Computed values

Formula  System  Functional  Remark  Result
monoclinic HfO₂  pair made of Si incorporated on the Hf sublattice and Si incorporated on the Hf sublattice, charge -1, spin 1/2, about C1 symmetry, nucleus: Si with 3 O at 1.67 to 1.70 Å, part of the defect and with the most spin  hybrid DFT (HSE06)  this charge is never the stable one  net spin on the atom (in its Voronoi cell) 0.610 electrons; net s spin on the atom (in its PAW sphere) 0.177 electrons; net p spin on the atom (in its PAW sphere) 0.172 electrons; net d spin on the atom (in its PAW sphere) 0.006 electrons
4H-CSi  pair made of As incorporated on the Si sublattice and Ti incorporated on the Si sublattice, 4H polytype, charge 0, spin 1/2, on the hexagonal site of Si and the quasi-cubic site of Si, about Cs symmetry, nucleus: Si with 4 C at 1.85 to 1.91 Å, 2.96 Å from the atom with the most spin, mean of 2 alike  PBEsol on HSE06 geometries  -  net spin on the atom (in its Voronoi cell) 0.014 electrons